Computed values

compound; space group; case; functional; remark; result
cubic AlCoMn2; F-43m, No. 216; Ag atom occupying a Mn lattice site (Ag_{Mn}) (next to 4 Al and 4 Mn), doped with 12.5% silver; HSE06; doubtful: the moment doesn't fit the electron count, so bands are partly filled on this k-mesh; "calculated energy separation between the highest filled and lowest empty states 0.000 eV; net spin magnetic moment per cell 31.04 μ_B; maximum site-projected spin moment 3.856 μ_B"
hexagonal ordered Ga0.5Al0.5Te; P-6m2, No. 187; Zn atom occupying a Ga lattice site (Zn_{Ga}), 1-in-8 replacement; MN15; -; calculated energy separation between the highest filled and lowest empty states 0.000 eV
tetragonal CdAg2GeTe4; I-42m, No. 121; Ga atom occupying a Ge lattice site (Ga_{Ge}), 1-in-4 replacement; HSE06; -; calculated energy separation between the highest filled and lowest empty states 0.000 eV
rhombohedral TaLa2NaO6; R3, No. 146; N atom occupying an O lattice site (N_{O}) (site 1 of 2), 1-in-24 replacement; HISS; -; "calculated energy separation between the highest filled and lowest empty states 3.404 eV; net spin magnetic moment per cell 1 μ_B; maximum site-projected spin moment 0.727 μ_B"
chalcopyrite CdSnAs2; I-42d; -; SCAN+rVV10; -; calculated energy separation between the highest filled and lowest empty states 0.000 eV
cubic PtFr2Cl6; Fm-3m, No. 225; S atom occupying a Cl lattice site (S_{Cl}), 1-in-24 replacement; HSE06; -; "calculated energy separation between the highest filled and lowest empty states 1.863 eV; net spin magnetic moment per cell 1 μ_B; maximum site-projected spin moment 0.527 μ_B"
RbH4VO2F4; C2/c; neutral O vacancy, 24-atom cell; HSE06; -; "calculated energy separation between the highest filled and lowest empty states 3.220 eV; net spin magnetic moment per cell 4 μ_B; maximum site-projected spin moment 1.618 μ_B"
In3AlNP3; Cm; neutral Al-on-In antisite (site 2 of 6), 48-atom cell; HISS; -; calculated energy separation between the highest filled and lowest empty states 0.068 eV
monoclinic Al2Ga4N5P; Cm, No. 8; neutral vacancy on the Ga sublattice (V_{Ga}) (site 3 of 4), calculated in a cell of 36 atoms; r2SCAN0; -; calculated energy separation between the highest filled and lowest empty states 0.000 eV
In2Ga3AlAs6; Pmm2; neutral In-on-Ga antisite (site 2 of 2), 48-atom cell; PBEsol; -; calculated energy separation between the highest filled and lowest empty states 0.181 eV
trigonal Zn2Cd6Se5Te3; P3m1, No. 156; As atom occupying a Se lattice site (As_{Se}) (site 2 of 5), 1-in-15 replacement; PBEsol; -; calculated energy separation between the highest filled and lowest empty states 0.000 eV
ZrHfS2Te2; -; Ti atom occupying a Hf lattice site (Ti_{Hf}) in a sheet, 1-in-6 replacement; PBEsol; -; calculated energy separation between the highest filled and lowest empty states 0.000 eV
trigonal PtHf2S6; P-3m1, No. 164; As atom occupying a S lattice site (As_{S}) (site 3 of 3), 1-in-24 replacement; HSE06+D3(BJ); -; calculated energy separation between the highest filled and lowest empty states 0.000 eV
Hf3Se2; -; 2D sheet; HSEsol; -; calculated energy separation between the highest filled and lowest empty states 0.000 eV
Al5PAsSb3; R3m; neutral Al vacancy (next to 4 Sb), 40-atom cell; SCAN; -; calculated energy separation between the highest filled and lowest empty states 0.000 eV
triclinic Nb3S5; P1, No. 1; -; GFN1-xTB (tight binding); -; calculated energy separation between the highest filled and lowest empty states 0.000 eV
Ga5AlP5Sb; Pmm2; Sn substituting for P (site 2 of 5), 1 in 20; DD-RSH-CAM; -; calculated energy separation between the highest filled and lowest empty states 0.000 eV
trigonal Al2Ga4P3Sb3; P3m1, No. 156; -; PBEsol; -; calculated energy separation between the highest filled and lowest empty states 0.000 eV
orthorhombic Al3GaIn3As7; Imm2, No. 44; neutral vacancy on the As sublattice (V_{As}) (site 5 of 7), calculated in a cell of 28 atoms; LDA; -; calculated energy separation between the highest filled and lowest empty states 0.000 eV
rhombohedral TaSr3LiO6; R-3c, No. 167; neutral vacancy on the Ta sublattice (V_{Ta}), calculated in a cell of 44 atoms; revM11; -; "calculated energy separation between the highest filled and lowest empty states 5.647 eV; net spin magnetic moment per cell 5 μ_B; maximum site-projected spin moment 0.652 μ_B"
orthorhombic Ag2GeSiTe4; Fmm2, No. 42; -; PBEsol+D3; -; calculated energy separation between the highest filled and lowest empty states 0.038 eV
triclinic SnPbS2; P1, No. 1; Br atom occupying a S lattice site (Br_{S}) (site 2 of 6), 1-in-12 replacement; HSE06; -; calculated energy separation between the highest filled and lowest empty states 0.000 eV
triclinic SiO2; P1, No. 1; neutral C interstitial (C_{i}), calculated in a cell of 24 atoms; HSE06; -; calculated energy separation between the highest filled and lowest empty states 3.438 eV
monoclinic NaH3N2C2O3; P21/m, No. 11; F atom occupying an O lattice site (F_{O}) (site 1 of 3), 1-in-12 replacement; PBEsol; -; calculated energy separation between the highest filled and lowest empty states 0.775 eV
stannite SnCdCu2Se4; -; Ru atom occupying a Cu lattice site (Ru_{Cu}), 1-in-8 replacement; r2SCAN+D3(BJ); -; calculated energy separation between the highest filled and lowest empty states 0.000 eV
monoclinic Pb2SeO4F2; C2/c, No. 15; P atom occupying an O lattice site (P_{O}) (site 1 of 2), 1-in-16 replacement; r2SCAN-L; -; calculated energy separation between the highest filled and lowest empty states 1.192 eV
Sn2GeSi2; P-1; -; r²SCAN; doubtful: the k-points may have missed a band edge, or a crossing of bands; calculated energy separation between the highest filled and lowest empty states 0.136 eV
monoclinic K2H2MnOF5; P21/m, No. 11; -; r²SCAN; not the ground state; calculated energy separation between the highest filled and lowest empty states 0.859 eV
orthorhombic Ga6InAs7; Imm2, No. 44; -; PBEsol; -; calculated energy separation between the highest filled and lowest empty states 0.183 eV
trigonal SnMo2S6; P3m1, No. 156; neutral vacancy on the S sublattice (V_{S}) (site 4 of 6), calculated in a cell of 36 atoms; HSE06; doubtful: the run may have ended in a false, metastable or unconverged electronic or spin state; "calculated energy separation between the highest filled and lowest empty states 0.000 eV; net spin magnetic moment per cell 0.500 μ_B; maximum site-projected spin moment 0.169 μ_B"
MgSiO3 perovskite; -; Cr atom occupying a Mg lattice site (Cr_{Mg}), 1-in-8 replacement; HSE06; -; "calculated energy separation between the highest filled and lowest empty states 3.919 eV; net spin magnetic moment per cell 4 μ_B; maximum site-projected spin moment 3.691 μ_B"
monoclinic AgBaAsTe3; P21/m, No. 11; -; r2SCAN+SOC; -; calculated energy separation between the highest filled and lowest empty states 0.144 eV